Computed values

Within r2SCAN, Co3CaSiGe3O12 (space group R-3) (remark: doubtful) is found to have a harmonic average of the effective mass of holes over crystal directions of 6.908 mₑ.
Within LDA, Ru2BiO6 (space group P-31m) (+1% biaxial strain in the (0001) plane) (remark: doubtful: the average over energy may be far from the value at the Fermi level itself, and can even change the other way) is found to have an electronic density of states near the Fermi level (within about 0.2 eV) of 0.782 states/eV per atom.
Pu3Cd (space group P4mm) was studied in PBEsol+SOC, where its calculated energy band gap equals 0.00 eV.
Mg3Pd4Hg2 (space group P-3m1) was studied in MACE-MPA-0 (machine-learned potential), where its mean atomic volume equals 17.6 Å3/atom.
Co9AgCu2 (space group P-1) (P-1 order with 67% unlike pairs) was studied in EAM (force field), where its polycrystalline transverse sound velocity equals 2.360 km s⁻¹ and its Debye temperature (elastic) equals 346.7 K.
Within PET-OMAD-S (machine-learned potential), Na2BeGeAs2 (space group P3m1) is found to have a mean atomic volume of 21.1 Å3/atom.
Within r2SCAN, C26H12Br4GaS14 (space group P21/m) (+1.6% equibiaxial strain in (001)) is found to have an electronic density of states near the Fermi level (within about 0.4 eV) of 0.059 states/eV per atom.
Within EAM (force field), D019 Co3Mo (space group P63/mmc) (+0.5% equibiaxial strain in (0001)) is found to have an energy relative to the unstrained structure of 0.571 meV atom⁻¹ and a half-trace of the in-plane stress tensor (compression negative) of 1.501 GPa.
ordered Zr0.75Ti0.25Sb (space group P-3m1) was studied in MACE-MPA-0 (machine-learned potential), where its mean atomic volume equals 23.9 Å3/atom.
Within mBEEF, AuAg4Zn4 (space group I4/mmm) is found to have a mean atomic volume of 15.8 Å3/atom.
AlSiO3 (space group P-31m) (+0.5% equibiaxial strain in (0001)) was studied in HSE06, where its calculated energy band gap equals 6.80 eV.
Within HSE06+D3(BJ), C2CuN2Se2 (space group C2/m) (at 1 GPa) (remark: doubtful) is found to have a maximum atom-resolved spin moment of 0.382 Bohr magnetons.
the magnesium platinum boride Mg2Pt4B (space group Cmmm) (-3% equibiaxial strain in (001)) was studied in LDA, where its calculated energy band gap equals 0.00 eV.
Within TPSS, Cu3Au-type Ir3Ti (at a pressure of 8 GPa) is found to have an electronic density of states near the Fermi level (within about 0.2 eV) of 0.659 states/eV per atom and a mean magnitude of the group velocity on the Fermi surface of 4.890 10⁵ m/s.
Within HSE06+D3, C6H6N4O2 (space group P-1) (+1.5% equibiaxial strain in (001)) is found to have a longest N bond length in the first coordination shell of 1.334 angstrom and a relative change in the (001) interplanar spacing of -1.748 %.
Within PBEsol, Ta2Mn2Cr3Ru intermetallic (space group Pmmm) (in the Mn2V2Cr3Ru lattice) is found to have an electronic density of states near the Fermi level (within about 0.2 eV) of 0.825 states/eV per atom, a degree of spin polarisation around EF of 31.59 % and a maximum atom-resolved spin moment of 2.218 Bohr magnetons.
the barium manganese indium oxide Ba2MnIn2O6 (space group R-3m) was studied in OFR2, where its maximum atom-resolved spin moment equals 2.799 Bohr magnetons.
C3H12GaN (space group R3m) (at 2 GPa) was studied in HSE06+D3, where its min. optical phonon freq. at Γ (imag. as negative) equals -138.2 cm-1.
Within GFN1-xTB (tight binding), Ge2Si11C (space group Imm2) (at a pressure of 12 GPa) is found to have a mean atomic volume of 18.5 Å3/atom.
B20 AlPt was studied in HSE06, where its mean atomic volume equals 14.5 Å3/atom.
Within r2SCAN, Ni2AuSn4 intermetallic (space group R-3m) (+2.4% equibiaxial strain in (11-20)) is found to have a mean atomic volume of 20.3 Å3/atom.
Within HSE06, Na2CrO4 (sodium chromate(VI)) (space group R-3) (+1% equibiaxial strain in (0001)) is found to have a calculated smallest valence-to-conduction band gap at the same k-point of 4.419 eV.
VRu3 intermetallic (space group Pm-3m) (in the VCo3 lattice) was studied in PBEsol, where its electronic density of states near the Fermi level (within about 0.2 eV) equals 0.799 states/eV per atom and its mean magnitude of the group velocity on the Fermi surface equals 6.211 10⁵ m/s.
Within HSE06, TlBr2I (space group P63/mmc) is found to have a lattice constant a of 5.348 angstrom, a unit-cell parameter c of 16.57 angstrom, a density ρ of 3.975 g/cm^3 and a mean nearest-neighbour (NN) spacing of 2.876 angstrom.